clean β-Ga2O3(010) slab, band of the Hf-O stretch of O bonded to Ga and Hf (mixed with the Ga-O stretch of O bonded to Ga and Hf; one mode per cell) at the reacting site after the step HfCl4 → HfCl3* + Cl*, in-plane cell area of 1.4 nm²
functional: r2SCAN+rVV10
remark: other bonds also changed, which the equation doesn't show; the product may have lower forms
mean length of the stretching bonds: 1.873 Å
Cartesian force constant between the bond's two atoms (along the bond): 26.8 eV/Å²
share of the named motion in the band: 53 %

β-Si3N4(0001) with 6.0 NH2 and 6.0 NH per nm², band of the Si-N stretch of NH2 bonded to Hf and Si (one mode per cell) at the reacting site after the step N-H* + Hf(NEtMe)4 → N-Hf(NEtMe)3* + HNEtMe, 1.5 nm² cell
functional: DFT-PBEsol
remark: the product may have lower forms
mean length of the stretching bonds: 1.764 Å

InGaZnO4 (amorphous, surface OH: 6.9 nm⁻²), band of the Hf-O stretch of OH bonded to Ga and Hf (one mode per cell) at the reacting site after the step O-HfCl3* + H2O → O-HfCl2(OH)* + HCl (earlier: HfCl4 binds at O-H and loses Cl as HCl), in-plane cell area of 1.2 nm²
functional: rev-vdW-DF2
remark: one small patch, and a learned potential made the glass; other bonds also changed, which the equation doesn't show; the product may have lower forms
mean length of the stretching bonds: 2.113 Å

clean (2 × 1) Si(001) surface, band of the Ge-Si stretch of SiH2 bonded to Cl and Ge (one mode per cell) at the reacting site after the step SiH3Cl(g) → SiH2Cl* + H* (at neighbouring atoms of two dimers in one row (bare Si and bare Ge)), in-plane cell area of 2.4 nm²
functional: DFT-PBEsol
remark: the product may have lower forms
mean length of the stretching bonds: 2.372 Å

Ge(100)-(2×1):H,SH (one of each per dimer, SH at the same end of every dimer in a row), band of the Ge-S stretch of S bonded to Ge and Mo (one mode per cell) at the reacting site after the step S-H* + MoO2Cl2 → S-MoO2Cl* + HCl, in-plane cell area of 1.3 nm²
functional: rev-vdW-DF2
remark: the product may have lower forms
mean length of the stretching bonds: 2.322 Å

SiO2 (amorphous, surface OH: 4.1 nm⁻²), band of the antisymmetric C-H stretch of CH3 bonded to C (2 modes per cell) at the reacting site after the step O-H* + (O)2Hf(NEtMe)2* → (O)3Hf(NEtMe)* + HNEtMe (earlier: Hf(NEtMe)4 binds at O-H and loses NEtMe as HNEtMe, then the grafted group loses NEtMe as HNEtMe to another O-H), in-plane cell area of 1.5 nm²
functional: DFT-PBEsol
remark: one small patch, and a learned potential made the glass; the product may have lower forms
mean length of the stretching bonds: 1.103 Å

bare (0001)-oriented Ru, band of the C-C stretch of CH bonded to two C and Co (the lower in wavenumber of 2 such; one mode per cell) at the reacting site after the step CoCp(CO)2 → Co(C5H5)(CO)* + CO*, in-plane cell area of 1.0 nm²
functional: rev-vdW-DF2
remark: the product may have lower forms
mean length of the stretching bonds: 1.432 Å

hydroxylated α-Al2O3(0001) surface with 15.3 bridging OH groups per nm², band of the Al-O stretch of OH bonded to two Al (mixed with the bend of OH bonded to two Al; 2 modes per cell) at the reacting site after the step Ru(dmbd)(CO)3 → Ru(dmbd)(CO)2* + CO (dmbd = 2,3-dimethylbutadiene), in-plane cell area of 1.4 nm²
functional: rev-vdW-DF2
remark: the product may have lower forms
mean length of the stretching bonds: 1.827 Å

bare (111)-oriented Al, band of the C-C stretch of CH bonded to two C (mixed with the bend of CH bonded to two C; the highest in wavenumber of 4 such; one mode per cell) at the reacting site after the step RuCp2 → Ru(C5H5)* + C5H5*, in-plane cell area of 1.1 nm²
functional: DFT-PBEsol
remark: the product may have lower forms
mean length of the stretching bonds: 1.403 Å

hydroxylated monoclinic HfO2(-111) with terminal and bridging OH densities of 2.3 and 2.3 nm⁻² respectively, band of the O-H stretch of OH bonded to Hf (one mode per cell) at the reacting site before the step O-H* + AlEt3 → O-AlEt2* + C2H6, in-plane cell area of 1.3 nm²
functional: r2SCAN+rVV10
mean length of the stretching bonds: 0.961 Å
Cartesian force constant between the bond's two atoms (along the bond): 49.7 eV/Å²

bare (110)-oriented W, band of the symmetric W-O stretch of O bonded to Mo and three W (one mode per cell) at the reacting site after the step MoO2Cl* → MoO2* + Cl* (earlier: MoO2Cl2 dissociates at its bond to Cl), in-plane cell area of 1.1 nm²
functional: r2SCAN+rVV10
remark: other bonds also changed, which the equation doesn't show; the product may have lower forms
mean length of the stretching bonds: 2.149 Å
Cartesian force constant between the bond's two atoms (along the bond): 6.5 eV/Å²

H2S-covered zinc-blende ZnS(110) (one molecule per topmost Zn, degree of dissociation into SH and H equal to 1/3), band of the S-H stretch of weakly hydrogen-bonded SH2 bonded to Zn (the 2nd highest in wavenumber of 4 such; one mode per cell), in-plane cell area of 1.2 nm²
functional: rev-vdW-DF2
mean length of the stretching bonds: 1.378 Å

bare (110)-oriented Cu, band of the antisymmetric Cu-N stretch of N bonded to two C and two Cu (mixed with the skeletal bend at N bonded to two C and two Cu; one mode per cell) at the reacting site after the step SiMe3(NMe2) → SiMe3* + NMe2*, in-plane cell area of 1.1 nm²
functional: DFT-PBEsol
remark: the product may have lower forms
mean length of the stretching bonds: 1.962 Å

bare (110)-oriented Mo, band of the antisymmetric C-H stretch of CH3 bonded to Mo and Si (2 modes per cell) at the reacting site after the step SiHMe3 → SiMe3* + H*, in-plane cell area of 1.1 nm²
functional: r2SCAN+rVV10
remark: the product may have lower forms
mean length of the stretching bonds: 1.094 Å
Cartesian force constant between the bond's two atoms (along the bond): 30.2 eV/Å²

GaN(10-10) (bare), band of the Ga-Cl stretch of Cl bonded to Ga (one mode per cell) at the reacting site after the step MoO2Cl2 → MoO2Cl* + Cl*, in-plane cell area of 1.0 nm²
functional: r2SCAN+rVV10
remark: the product may have lower forms
mean length of the stretching bonds: 2.155 Å
Cartesian force constant between the bond's two atoms (along the bond): 11.7 eV/Å²

Ir(111), with a quarter layer of O in fcc hollows (2×2), band of the Pt-C stretch of CH3 bonded to Pt (2 modes per cell) at the reacting site after the step Pt(MeCp)Me3 → C9H15Pt* + H* (Pt(MeCp)Me3 dissociates at a C-H bond of the ring's methyl), 1.0 nm² cell
functional: r2SCAN+rVV10
remark: the product may have lower forms
mean length of the stretching bonds: 2.049 Å
Cartesian force constant between the bond's two atoms (along the bond): 10.8 eV/Å²
share of the named motion in the band: 71 %

Si0.5Ge0.5(100), with OH on each dimer's Si and H on its Ge, on alternate sides of the row, band of the O-H stretch of weakly hydrogen-bonded OH bonded to Si (2 modes per cell) at the reacting site after the step O-H* + SiMe3(NMe2) → O-SiMe3* + HNMe2, 1.2 nm² cell
functional: r2SCAN+rVV10
remark: one random arrangement of the alloy; the product may have lower forms
mean length of the stretching bonds: 0.964 Å
Cartesian force constant between the bond's two atoms (along the bond): 48.6 eV/Å²
hydrogen-bond length from H to C: 2.44 Å